| Crystal | Space group | System | Functional | Result |
|---|---|---|---|---|
| RuCoAl2 | P4/mmm | - | r2SCAN | N(E) within ~0.2 eV of EF 0.480 states/eV per atom; mean magnitude of the group velocity on the Fermi surface 4.575 10⁵ m/s |
| CsTlCl3 | Fm-3m | -1% biaxial strain in the (001) plane | r2SCAN | D_calc 4.307 g/cm^3; average nearest-neighbor distance 2.895 Å; distance from cesium to the closest atom in its first coordination shell 3.910 Å; maximum distance from Cs to its first-shell neighbors 3.939 Å; strain component in the direction normal to (001) 0.458 % |
| monoclinic Cu7NaO4 | P2/m | - | PBEsol | average electron effective mass 1.88 mₑ |
| monoclinic AlGaNP | Cm | ε_biax = +1.6% in the (001) plane, all other strains zero | MACE-MPA-0 (machine-learned potential) | E(ε) − E(0) 5.499 meV per atom; mean in-plane stress (negative in compression) 3.470 GPa |